1. CGeSn2 in P-4m2: PET-OMat-S (machine-learned potential) formation energy per atom 0.58 eV atom⁻¹
2. Li2Na2O4Sn in C2/m, +3% uniaxial strain along [100]: DFT (PBEsol) lowest ω_opt(Γ) (< 0 if imaginary) 140.5 1/cm, average high-frequency dielectric constant 3.200, long-wavelength index of refraction (isotropic average) 1.789
3. rhombohedral Ca3O5Si, +0.5% uniaxial strain along [0001]: DFT-LDA theoretical Eg 3.20 eV
4. B1 OZn: GLLB-SC theoretical lowest direct bandgap 3.420 eV; vs experiment: OZn (hexagonal, P63mc): band gap = 3.3 eV